Simulation summary

At the r²SCAN-D4/SMD//B3LYP-D4 level, the aqueous cleavage of the Ge-Ge bond of Ge(GeH3)(OH)2-GeH3 (a cluster model of germanium) by F⁻ (1 further explicit water, etchant at 1 mol/L, associative path) (remark: this method missed its lab check; with so few waters the separated reactants lie too high, so the etchant seems too reactive) shows a Gibbs energy of the reactant complex relative to the separated reactants (25 °C) of -10.5 kJ/mol, a Gibbs energy of the first transition state relative to the separated reactants (Ge-F forms, 25 °C) of 16.2 kJ/mol, a Gibbs energy of the first intermediate relative to the separated reactants (adduct, 25 °C) of 3.5 kJ/mol, a Gibbs energy of the second transition state relative to the separated reactants (Ge-Ge breaks, 25 °C) of 57.9 kJ/mol, a Gibbs energy of the second intermediate relative to the separated reactants (with the bond broken and a new group on the center, 25 °C) of 50.7 kJ/mol and a Gibbs energy of the third transition state relative to the separated reactants (H transfer, 25 °C) of 60.8 kJ/mol.
According to HSE06, Ca on In's site in bixbyite In2O3 [Ia-3] (on the In site with 6 O neighbours at a mean 2.18 Å, net spin 2 μB at charge +1 and 1 μB at charge 0) (remark: the same atoms are lower as another defect) has a mass-weighted displacement ΔQ between the charge states (+1/0) of 3.12 amu^½ Å and a largest displacement of an atom between the charge states (+1/0) of 0.24 Å.
According to r²SCAN+rVV10 on rescaled r²SCAN geometries, He at a vacancy trap on the Al sublattice of cobalt aluminide (CoAl) [#221] (He with 8 Co and 6 Al neighbors) (remark: not checked against measurements; run without spin, though r2SCAN would give the crystal moments) has a binding energy of interstitial He to the vacancy (positive if they attract, without zero-point energy) of 3.86 eV and a binding energy of interstitial He to the vacancy (positive if they attract, with zero-point energy from r2SCAN) of 3.87 eV.
According to r²SCAN+rVV10, a reorganized form of the bare monoclinic ZrO2 (001) facet after HCl adsorption to a coverage of 2.8 nm⁻² (1.07 nm^2 surface supercell) (remark: a rebuilt layer, which a real surface needn't reach; from a provisional projection) has a mean ICOHP of the intact back bonds to O before the modification (surface Zr bonded to 1 Cl of the added atoms) of -4.83 eV and a mean ICOHP of the intact back bonds to O after the modification (surface Zr bonded to 1 Cl of the added atoms) of -4.51 eV.
According to RPBE//rev-vdW-DF2, CH3CH2CH2CH3* → CH3CH2CH2CH2* + H*, Al/Cu-terminated η2-CuAl(001), axes b < c < a (remark: the reactant is unbound in this method, so this means little) has an activation barrier from the adsorbed reactant of 1.60 eV.
At the r²SCAN+rVV10 level, RuCp2 adsorbed on GaN(10-10), with one OH on each top Ga and one H on each top N (coverage 1.01 per nm², intact) shows a shortest nonbonded distance from adsorbate Ru to surface H of 3.05 Å and a largest change in Ru-C bond length on adsorption of 0.014 Å.
According to RPBE//rev-vdW-DF2, NiCp(NO) adsorbed on Ni-terminated δ-Ni2Si(100) (axes b < a < c) precovered with 22.9 Ni per nm² (cell cross-section 1.05 nm^2) (remark: the same calculation in rev-vdW-DF2 missed its lab check on clean surfaces; an adsorbate's ring lies on the surface, and has nearly left its metal) has a change in adsorption energy from the clean surface (positive if weaker) of -0.49 eV.
According to r²SCAN with a full core hole, an O atom (of a hydroxyl; neighbours Ga at 1.84 Å (which has 4 O), Ga at 1.95 Å (5 O); H at 0.977 Å; 0.98 Å from the defect) at interstitial H (charge +1; as a hydroxyl; nearest metals Ga at 2.4 Å, Ga at 2.4 Å, Ga at 2.8 Å, Zn at 2.9 Å and Ga at 3.0 Å) in amorphous Ga-Zn mixed oxide with a molar Ga-to-Zn ratio of 5:1 (broadening = 1 eV, energy calibrated to expt. ZnO peak) (remark: such values missed their lab check; a learned potential made the glass) has an onset of the O K-edge absorption (where the cross-section reaches 0.25 Mb) of 534.45 eV, a centroid of the O K-edge absorption (over 528 to 548 eV) of 539.79 eV, a peak energy of the O K-edge absorption (1st of 2 peaks) of 536.4 eV and a peak energy of the O K-edge absorption (2nd of 2 peaks) of 542.0 eV.
According to r²SCAN, O at the grain boundary of a Σ5 (001) twist bicrystal of fcc Ir (taking the place of iridium atoms, 2.71 solute atoms per square nanometre) has a shortest O-Ir distance of 1.98 Å, a Bader charge of the O solute of -0.87 e and an expansion normal to the boundary, relative to the clean one of -0.06 Å.
At the r²SCAN level, an O atom (bonded to 4 Zn; 3.59 Å from the defect) at an O vacancy holding one H (charge +1; as H on metal; the missing O was bonded to 1 Ga and 3 Zn; nearest metals Zn at 1.7 Å, Zn at 2.1 Å, Ga at 2.7 Å, Zn at 2.7 Å and Ga at 3.5 Å) in amorphous In-Ga-Zn oxide (In:Ga:Zn = 1:3:6) (remark: such values missed their lab check; a learned potential made the glass) shows a quadrupole coupling C_Q of ¹⁷O of 2.12 MHz and a field-gradient asymmetry η of 0.50.
At the transition-state theory on RPBE with r²SCAN+rVV10's prefactor level, a single Zn adatom at a B step (with a triangular microfacet) of Au(111) (remark: the same calculation in r2SCAN+rVV10 missed its lab check on barriers; only a scale, as the barrier is under 3 kT) shows a rate per path of hopping along the step's foot (25 °C) of 1.7e+11 s⁻¹, a rate per path of hopping along the step's foot (100 °C) of 2.8e+11 s⁻¹, a rate per path of hopping along the step's foot (250 °C) of 4.9e+11 s⁻¹ and a rate per path of hopping along the step's foot (400 °C) of 6.6e+11 s⁻¹.
According to CCSD(T) with measured sublimation enthalpies and rev-vdW-DF2's formation energy of the solid, the reaction Ti(N(CH3)2)3Cp(g) + 2 SiH3Cl(g) → TiSi2(s) + CpH(g) + 3 CH3NCH2(g) + 3 H2(g) + 2 HCl(g) has a reaction enthalpy at 298 K of 4.80 eV.
According to r²SCAN, InAlP2 (P-4m2) with C on 6.25% of the P sites (1.4×10²¹ cm⁻³) (ordered alloy, periodic array of neutral dopants, at the undoped r2SCAN lattice, no spin-orbit coupling) (remark: not checked against measurements) has a calculated band gap of the undoped host of 1.920 eV.
At the ωB97M-V/SMD//B3LYP-D4 level, neutral In–O bond hydrolysis in InCl2(H2O)–OIn(OH)2(H2O) (In2O3 cluster model) in water (hydrolysis in pure H₂O, 3 explicit waters in addition to the reactants) (remark: this method missed its lab check; includes the metal's uptake of water; the metal may hold too few waters; forms with a further bridge, which can be much lower, were left out) shows a Gibbs energy of the reactant complex relative to the separated reactants (25 °C) of -52.9 kJ/mol, a Gibbs energy of the transition state relative to the separated reactants (In-O breaks, 25 °C) of -15.1 kJ/mol and a Gibbs energy of the product complex relative to the separated reactants (25 °C) of -29.1 kJ/mol.
At the LAK on r²SCAN geometries level, a Ga atom (neighbours O at 1.84, 1.89, 1.91 and 2.02 Å; nearest metal Ga at 3.15 Å; 5.85 Å from the defect) at an O vacancy holding one H (charge 0; as H on metal; the missing O was bonded to 1 In and 2 Ga; nearest metals Ga at 1.9 Å, In at 2.2 Å, Ga at 2.3 Å, Ga at 3.1 Å and Ga at 3.5 Å) in amorphous In-Ga oxide (In:Ga = 1:5) (remark: not checked against measurements; a learned potential made the glass; the isotropic part lacks core polarization; this form is never the stable one in HSE06) shows an isotropic ⁶⁹Ga hyperfine coupling of 99.0 MHz, a principal ⁶⁹Ga hyperfine value (smallest in size) of 94.0 MHz, a principal ⁶⁹Ga hyperfine value (middle in size) of 95.0 MHz and a principal ⁶⁹Ga hyperfine value (largest in size) of 107 MHz.
At the HSE06 on r²SCAN+rVV10 geometries level, a bilayer of H-MoSeTe (Te-Mo-Se from the bottom) on H-MoSeTe (Se-Mo-Te from the bottom) in AbA CbC stacking (sites lettered from the bottom, anions in capitals) (remark: not checked against measurements) shows a valence band maximum relative to the vacuum above (at K) of -5.911 eV, a share of the valence band maximum on layer 1 from the bottom of 50 %, a share of the valence band maximum on layer 2 from the bottom of 50 %, a conduction band minimum relative to the vacuum above (at 0.58 of the way from Γ to K) of -4.211 eV, a share of the conduction band minimum on layer 1 from the bottom of 50 % and a share of the conduction band minimum on layer 2 from the bottom of 50 %.
According to r²SCAN, a V_O–F pair near the monoclinic HfO2(001)/amorphous SiO2 heterointerface (1.5 Å from interface 1, on the monoclinic HfO2 side) (remark: one site in one model; not checked against measurements) has a binding energy (positive if bound) relative to interstitial F 3.4 Å into the monoclinic HfO2 (Fermi level at the CBM of monoclinic HfO2) of 2.11 eV.
According to HSE06, a Si vacancy with added 4 H near the interface of pseudomorphic Si0.5Ge0.5 on Si(001) (3.4 Å into the Si from interface 1) (remark: one site in one model; not checked against measurements) has a binding energy (positive if bound) relative to 4 separate atoms of interstitial H 6.8 Å into the Si (Fermi level at the VBM of Si0.5Ge0.5) of 8.56 eV, a binding energy (positive if bound) relative to 4 separate atoms of interstitial H 6.8 Å into the Si (Fermi level at mid-gap of Si0.5Ge0.5) of 9.06 eV and a binding energy (positive if bound) relative to 4 separate atoms of interstitial H 6.8 Å into the Si (Fermi level at the CBM of Si0.5Ge0.5) of 6.85 eV.
At the HSE06 ΔSCF on r²SCAN+rVV10 geometries level, an F atom (bonded to Al of the surface; accepting an H bond from O) of reacted HF (split into F (on Al) and H (on O)) on bare, unpassivated (1-102) surface of the α polymorph of Al2O3 (adsorption density 0.82 nm⁻²) (remark: not checked against measurements; other products may be lower) shows a core-level F 1s binding-energy shift (relative to F bonded to H in gaseous HF) of -4.71 eV.
At the DD-PBE0 on r²SCAN geometries level, an extra Ge atom in amorphous silicon oxycarbide with 9% C and no H (charge +2, Fermi level at mid-gap, mean over cells' lowest sites) (remark: not checked against measurements; the glass is a bond-switching model) shows a solution energy (against a free Ge atom) of -1.33 eV.
According to HSE06 on r²SCAN geometries, Ni_i in amorphous Y2Si2O7 (for q = 0, averaged over cells with only the lowest-energy site of each counted) (remark: not checked against measurements; a learned potential made the glass; the glass settled further in some cells) has a solution energy (against a free Ni atom) of -1.63 eV.
At the RPBE level, a Si dangling bond (backed by two Si and one O) near the interface of HfO2 on Si(001) (0.4 Å into the Si from interface 1, the upper (001) face of Si against HfO2, total charge 0, reaction: Si-H + H′2 → Si-H′ + HH′) (remark: one path at one site in one model; the same calculation in HSE06 missed its lab check) shows a forward barrier of 1.96 eV.
According to HSE06-D3(BJ) on r²SCAN+rVV10 geometries, one hydrogen atom on free-standing monolayer hexagonal BN with a Stone–Wales defect (transition state for passage through the defect, whose two faces differ after relaxation, one taken as the upper) (remark: the atom heals the defect) has a net spin moment of 1 μB and a calculated gap between the filled and empty levels at Γ (in a periodic sheet of 72 atoms) of 2.10 eV.
At the r²SCAN with semicore states level, an O atom (bonded to 1 Ga and 2 Zn at 1.82 to 1.93 Å) in amorphous Ga-Zn mixed oxide with a molar Ga-to-Zn ratio of 2:1 (pristine structure from quench run 7) (remark: such values missed their lab check; a learned potential made the glass) shows a quadrupole coupling C_Q of ¹⁷O of 3.15 MHz.
According to rev-vdW-DF2, the band of the skeletal bend at CH bonded to two C and Rh (mixed with the skeletal bend at Rh bonded to two C and 9 Rh; the highest in wavenumber of 3 such; one mode per cell) at the reacting site before the step C5H5* + H* → CpH (earlier: CpH dissociates at a bond to H) on pristine Rh(111) slab (supercell cross-section 1.0 nm²) (remark: such values missed their lab check in r2SCAN+rVV10) has a harmonic wavenumber of 749 cm-1.
According to r²SCAN+rVV10, the etch step *TiCl + HCl(g) → *TiCl-Cl + H (on 1 O) (HCl splitting its H-Cl bond; once the site has reacted with 1 HCl) on SrTiO3(001) (tetragonal phase, TiO2 termination, no adsorbates) (1.21 nm^2 surface supercell) (remark: not checked against measurements) has an adsorption energy before reaction (negative if bound) of -0.91 eV.
At the optB88-vdW//rev-vdW-DF2 level, the CH3OH* → CH2OH* + H* step on an Ru(0001) slab with 1.9 chd per nm² already adsorbed (1.59 nm² cell, chd: 1,3-cyclohexadiene) (remark: the same calculation in rev-vdW-DF2 missed its lab check on clean surfaces' barriers) shows an activation barrier from the adsorbed reactant of 0.90 eV and a reverse activation barrier from the separately adsorbed products of 0.83 eV.
According to r²SCAN+rVV10, an isolated Cu adatom on Al(111) with 25% Mn in the top layer (remark: this method missed its lab check on metal adatoms; the adatom is metastable, as it's lower once it enters or rearranges the surface; the adatom is partly embedded, or the surface buckles under it; the added element's arrangement is assumed) has an adsorption energy from the free atom (negative if bound) of -2.882 eV.
According to TASK, an O vacancy near the interface of amorphous HfO2 on monolayer MoS2 (6.1 Å into the amorphous HfO2 from interface 2, at a site bonded to 3 Hf) (remark: one site in one model; one charge is only metastable; not converged with the cell's size; a lower structure may be missing; the same calculation in HSE06 missed its lab check) has a transition level above valence band of monolayer MoS2 (+2/+1) of 3.72 eV and a transition level above valence band of monolayer MoS2 (+2/0) of 3.37 eV.
According to PBEsol ΔSCF on r²SCAN+rVV10 geometries, a C atom (in C6H18AlN3; bonded to 3 H and N; C-N 1.46 Å; one of 4 alike) of reacted Al(NMe2)3 (inserted into a surface Ge-Si bond) on H:Si0.5Ge0.5(100)-(2×1) with both atoms of every dimer singly H-terminated (adsorption density 0.82 nm⁻²) (remark: its lab check passed, but had no case like this; one random arrangement of the alloy; other products may be lower) has a core-level C 1s binding energy (from the vacuum level of the adsorbate-free surface, calibrated to one measured line) of 289.72 eV.
According to HSE06-D3(BJ)//r²SCAN+rVV10 with a CCSD(T) cluster correction, the etch step (*O)3SiF + HF(g) + NH3(g) → (*O)2SiF2 + *OH + NH3(g) (HF breaking the Si-O back bond, with NH3 as the proton's relay) on α-quartz SiO2(10-10) with 7.6 vicinal silanols per nm² (supercell cross-section 1.31 nm²) (remark: not checked against measurements; a proton is already shared or passed in the adsorbed state; the reference surface relaxed to a lower form) has a co-adsorption energy of both molecules before reaction (negative if bound) of -1.81 eV.
According to HSE06, the bromine interstitial in zinc-blende gallium arsenide [#216] (in the most stable geometry along its diffusion pathway) (remark: the same calculation in r2SCAN missed its lab check) has a lowest principal value of the elastic dipole (positive if it expands the crystal) (charge +1, Fermi level at the valence band top) of 7.5 eV, a middle principal value of the elastic dipole (positive if it expands the crystal) (charge +1, Fermi level at the valence band top) of 8.2 eV and a highest principal value of the elastic dipole (positive if it expands the crystal) (charge +1, Fermi level at the valence band top) of 25.9 eV.